Calculated properties

crystal & space group & method & energy of mixing from Ga5ScN6 and In5ScN6 in the Pmm2 structure [meV/atom] \\
\hline
InGa4ScN6 & Pmm2 & GFN1-xTB (tight binding) & -20.90 \\